With r²SCAN, we obtain for an In atom (bonded to 6 O at 2.04 to 2.40 Å) in amorphous indium gallium zinc oxide with an atomic ratio of In:Ga:Zn = 10:1:1 (defect-free, melt-quenched sample 4) (remark: such values missed their lab check, which had only other elements; a learned potential made the glass; the sign means little, as η is near 1) a ¹¹⁵In quadrupolar coupling constant C_Q of -169 MHz and a quadrupole asymmetry parameter η of 0.99.
Calculations on a vacancy–antimony defect pair (VSi–SbSi) in diamond cubic silicon (space group Fd-3m) (spin magnetic moments of 1 and 0 μB in charge states 0 and -1, respectively, metastable in charge state 0) with HISS (remark: the spin is unsure; may be a broken-symmetry spin state; it has rearranged away from the named sites; a lower electronic state was found; one vibration describes it poorly; such values missed their lab check) yield a S (q = 0, from the q = -1 geometry) of 45, an effective harmonic phonon energy of the q = 0 potential energy curve in the 0/-1 configuration coordinate diagram of 11 meV, a S (q = -1, from the q = 0 geometry) of 35, an effective harmonic phonon energy of the q = -1 potential energy curve in the 0/-1 configuration coordinate diagram of 16 meV and a full width at half maximum of the emission band at 0 K for hole capture at charge -1 of 0.05 eV.
Calculations on an O atom (bonded to 1 In, 1 Ga and 1 Zn at 1.91 to 2.05 Å) in a-InGaZnO<sub>4</sub> cooled at a rate of 270 × 10¹² K/s (defect-free, melt-quenched sample 8) with r²SCAN (remark: such values missed their lab check; a learned potential made the glass) yield a ¹⁷O quadrupolar coupling constant C_Q of 4.96 MHz and a quadrupole asymmetry parameter η of 0.89.
Calculations on wurtzite-structure GaN containing 16.7 at.% magnesium and 16.7 at.% titanium relative to total cations ((0001) growth plane, -2% biaxial strain, disorder represented by a single quasi-random Ga<sub>32</sub>Mg<sub>8</sub>Ti<sub>8</sub>N<sub>48</sub> supercell) with PBEsol (remark: not checked against measurements) yield a c-axis longitudinal speed of sound under open-circuit conditions of 7.83 km s⁻¹.